{"formula": "alpha-gallium nitride", "case": "Ge_Ga–Fe_Ga, charge 0, spin 2, about C1 symmetry, nucleus: Ga with 4 N at 1.91 to 1.96 Å, 3.19 Å from the atom with the most spin", "xc": "PBEsol on HSE06 geometries", "⁶⁹Ga nuclear quadrupole coupling eQV_zz/h [MHz]": -9.06, "Voronoi atomic spin population ρ [electrons]": 0.009}
{"formula": "β-gallium oxide", "sg": "#12", "case": "Oᵢ–Zr_Ga, charge 0, spin 1/2, on the Ga site with 6 O at a mean 2.00 Å, about C1 symmetry, nucleus: Ga with 6 O at 1.86 to 2.18 Å, 3.35 Å from the atom with the most spin", "xc": "DD-PBE0 on HSE06 geometries", "remark": "this charge is never the stable one", "⁶⁹Ga nuclear quadrupole coupling eQV_zz/h [MHz]": -25.4, "Voronoi atomic spin population ρ [electrons]": -0.002}